We ran r²SCAN+U on Bi₃WO₇ (C2) and found that its mh* (∥ b) is 2.9 m_0, its hole eff. mass (9° from [101̄]) is 5.7 m_0 and its hole eff. mass (10° from [101]) is 7.7 m_0.

When Ca₆N₃HBr₂ (P3̄m1) is calculated with r2SCAN, the hole eff. mass (ab plane) is 4.5 m_0.

When Ba₂Se₃ (Cmc2₁) is calculated with r²SCAN+rVV10, the mh* (∥ b) is 0.17 m_0, the hole effective mass along [001] is 3.9 m_0 and the hole effective mass along a is 12 m_0.

When Na₃Li₂IO₆ (C2/m) is calculated with r2SCAN, the mh* (3° from c) is 3.2 m_0, the mh* (∥ b) is 15 m_0 and the effective hole mass along a direction tilted 3° from the normal to the b–c plane is 36 m_0.

When Ca2(BO3)Cl (P21/c) is calculated with r2SCAN, the mh* (∥ b) is 3.1 m_0, the hole effective mass perpendicular to the ab plane is 9.1 m_0 and the hole effective mass along a is 9.7 m_0.

We ran r2SCAN on Cd3ZnO4 (Pmn21) and found that its mh* (∥ b) is 1.5 m_0, its hole effective mass along a is 1.5 m_0 and its hole effective mass along [001] is 2.6 m_0.

We ran r²SCAN+rVV10 on Cs₃InI₄ (Cmmm) and found that its hole effective mass along [001] is 3.2 m_0, its mh* (∥ b) is 3.5 m_0 and its hole effective mass along a is 4.3 m_0.

We ran r²SCAN+rVV10 on CsRbSiTeSe₂ (C2/m) and found that its mh* (∥ b) is 1.0 m_0, its hole effective mass mh* at 13° from the (001) normal is 1.2 m_0 and its hole eff. mass (13° from a) is 2.8 m_0.

We ran r²SCAN+rVV10 on C₃H₆F₃O₃SSe₂ (P1̄) and found that its mh* (∥ b) is 0.80 m_0 and its effective hole mass along a direction tilted 10° from the normal to the b–c plane is 9.7 m_0.

When MnSc2VO6 (P1) is calculated with r²SCAN+U, the hole eff. mass (2° from [11̄1̄]) is 2.3 m_0, the hole eff. mass (14° from [111̄]) is 25 m_0 and the hole eff. mass (18° from [11̄1]) is 47 m_0.

We ran r2SCAN on K₂ZnSnF₆ (R3̄) and found that its hole eff. mass (ab plane) is 1.3 m_0 and its hole effective mass along [001] is 1.4 m_0.

We ran r2SCAN on Tl2WO4 (P-3m1) and found that its hole eff. mass (ab plane) is 3.1 m_0 and its hole effective mass along [001] is 1.6 m_0.

When CsYSiS4 (P21) is calculated with r²SCAN+rVV10, the mh* (∥ b) is 1.1 m_0, the hole eff. mass (3° from a) is 2.7 m_0 and the hole effective mass mh* at 3° from the (001) normal is 24 m_0.

We ran r²SCAN+rVV10 on Cs₂MnNp₂Se₆ (C2/m) and found that its effective hole mass along a direction tilted 14° from the normal to the b–c plane is 15 m_0, its mh* (∥ b) is 16 m_0 and its mh* (14° from c) is 32 m_0.

We ran r²SCAN+rVV10 on KCaSbI₆ (P312) and found that its hole eff. mass (ab plane) is 5.7 m_0 and its hole effective mass along [001] is 2.3 m_0.

When KH₃Se₂O₈ (P2₁/c) is calculated with r2SCAN, the mh* (∥ b) is 10 m_0 and the effective hole mass along a direction tilted 5° from the normal to the b–c plane is 42 m_0.

When CaEu₃Nb₂O₉ (P3̄m1) is calculated with r2SCAN, the hole eff. mass (ab plane) is 47 m_0.

We ran r²SCAN+rVV10 on C₇H₁₀AgClN₂O₄ (P1̄) and found that its mh* (∥ b) is 5.2 m_0 and its mh* (8° from c) is 14 m_0.

When terbium orthoborate (Ama2) is calculated with r2SCAN, the hole effective mass along a is 0.74 m_0, the mh* (∥ b) is 3.7 m_0 and the hole effective mass along [001] is 13 m_0.

When Sr2GeO4 (Fddd) is calculated with r2SCAN, the mh* (∥ b) is 2.8 m_0, the hole effective mass along a is 2.8 m_0 and the hole effective mass along [001] is 3.5 m_0.

When Rb₂CeTe₃ (C2/m) is calculated with r²SCAN+rVV10, the hole eff. mass (6° from a) is 2.4 m_0, the mh* (∥ b) is 3.0 m_0 and the hole effective mass mh* at 6° from the (001) normal is 8.9 m_0.

We ran r²SCAN+rVV10 on C15H13N3 (P21) and found that its hole effective mass along a is 6.8 m_0 and its mh* (∥ b) is 11 m_0.

When MnCr₂NbO₈ (Cmmm) is calculated with r²SCAN+U, the hole effective mass along [001] is 0.97 m_0, the hole effective mass along a is 5.7 m_0 and the mh* (∥ b) is 6.2 m_0.

When Cu₂WTe₄ (P4̄2m) is calculated with r²SCAN+rVV10, the hole eff. mass (ab plane) is 0.42 m_0 and the hole effective mass along [001] is 4.8 m_0.

When Ba₂Cu₂HfS₅ (C2/m) is calculated with r2SCAN, the mh* (∥ b) is 0.42 m_0, the hole eff. mass (11° from [101̄]) is 1.2 m_0 and the hole eff. mass (13° from [101]) is 1.7 m_0.

When Ba₃Bi₂ (P3̄m1) is calculated with r²SCAN+rVV10, the hole eff. mass (ab plane) is 0.96 m_0 and the hole effective mass along [001] is 0.13 m_0.

We ran r²SCAN+rVV10 on CsInNbCl₆ (C2/c) and found that its mh* (∥ b) is 2.5 m_0, its hole effective mass along a* is 6.2 m_0 and its hole effective mass along [001] is 41 m_0.

When Mn₃SiO₄F₂ (Pnma) is calculated with r²SCAN+U, the mh* (∥ b) is 1.7 m_0 and the hole effective mass along [001] is 9.2 m_0.

When PtGeSeS₂ (C2/m) is calculated with r²SCAN+rVV10, the effective hole mass along a direction tilted 14° from the normal to the b–c plane is 0.63 m_0, the mh* (∥ b) is 0.99 m_0 and the mh* (14° from c) is 1.3 m_0.

We ran r²SCAN+rVV10 on C₂H₆N₂O₂ (P2₁/c) and found that its hole eff. mass (7° from [101̄]) is 2.6 m_0, its mh* (∥ b) is 4.6 m_0 and its hole eff. mass (13° from [101]) is 8.4 m_0.

When C₁₈H₁₈CuN₈O₁₆ (P1̄) is calculated with r²SCAN+rVV10, the hole eff. mass (9° from [111̄]) is 2.6 m_0, the effective hole mass along a direction tilted 27° from the normal to the b–c plane is 11 m_0 and the hole eff. mass (8° from [011]) is 29 m_0.

We ran r²SCAN+rVV10 on CuVO(SeO3)2 (P21/c) and found that its mh* (∥ b) is 6.4 m_0 and its hole effective mass along [001] is 18 m_0.